Within HSE06, an Os atom occupying a Ru lattice site in PdRuF6 [#148] (on 1 of 4 sublattice sites) (remark: doubtful: the cells may be in different spin or electronic states, so their differences needn't come from the stated change) is found to have a net spin moment of the cell of 10 μB.

Within r2SCAN+D3(BJ), a neutral Ge vacancy in alpha-cristobalite GeO2 [P41212] (24-atom cell) is found to have a net spin moment of the cell of 4 μB and a largest spin moment on one atom of 0.870 μB.

A Si atom occupying a Te lattice site in zinc blende magnesium telluride (on 1 of 16 sublattice sites) was studied in PBEsol, where its net spin moment of the cell equals 2 μB and its largest spin moment on one atom equals 0.697 μB.

A neutral Cl-site vacancy (1-fold site) in a sheet of silver tetrachloroaurate (AgAuCl4) (36-site supercell) was studied in r2SCAN, where its net spin moment of the cell equals 1 μB and its largest spin moment on one atom equals 0.363 μB.